{"compound": "V_N–F pair near the SiO2/GaN heterointerface on the polar faces", "system": "5.9 Å into the GaN from interface 2, the N face, (000-1), of GaN against SiO2", "method": "HSE", "remark": "one site in one model; shallow levels aren't counted", "stable charge state q at E_F = E_V (GaN) [e]": 2, "stable charge state for the Fermi level at the GaN conduction band minimum [e]": 0.00}
{"compound": "Se-substituted N dangling bond with two Si back-bonds near the Si3N4/polar GaN interfaces", "system": "2.5 Å into the amorphous Si3N4 from interface 2, the N face, (000-1), of GaN against Si3N4", "method": "HSE", "remark": "one site in one model; shallow levels aren't counted", "stable charge state q at E_F = E_V (GaN) [e]": 2, "stable charge state for the Fermi level at the GaN conduction band minimum [e]": 0.00}
{"compound": "Ga dangling bond (backed by three N) after O addition, near the Al2SiO5/GaN(0001) interface", "system": "0.8 Å into the GaN from interface 1, the Ga face, (0001), of GaN against Al2SiO5", "method": "HISS", "remark": "one site in one model; shallow levels aren't counted; a lower structure may be missing; the passivant also bonds to other atoms; includes a wider rearrangement of the stack", "stable charge state q at E_F = E_V (GaN) [e]": 1, "stable charge state for the Fermi level at the GaN conduction band minimum [e]": -1}
{"compound": "Ga-site vacancy close to the Al2O3/GaN(0001) interface", "system": "0.8 Å into the GaN from interface 1, the Ga face, (0001), of GaN against Al2O3", "method": "r²SCAN", "remark": "one site in one model; shallow levels aren't counted; the defect moves or rebonds away from this site; includes a wider rearrangement of the stack", "stable charge state q at E_F = E_V (GaN) [e]": 3, "stable charge state for the Fermi level at the GaN conduction band minimum [e]": -3}
{"compound": "interstitial O near the HfO2/GaN(0001) interface", "system": "1.0 Å into the amorphous HfO2 from interface 1, the Ga face, (0001), of GaN against HfO2, bonded to 2 Ga + 1 N at charge +2, bonded to 1 Ga + 2 Hf at charge -2", "method": "TASK", "remark": "one site in one model; shallow levels aren't counted; includes a wider rearrangement of the stack; the defect moves or rebonds away from this site; its depth differs with its charge", "stable charge state q at E_F = E_V (GaN) [e]": 2, "stable charge state for the Fermi level at the GaN conduction band minimum [e]": -2}